When Hf3ZrO8 [P-42m] (-3.6% biaxial strain in the (001) plane) is calculated with GW (G0W0@PBEsol), the theoretical direct band gap is 6.145 eV.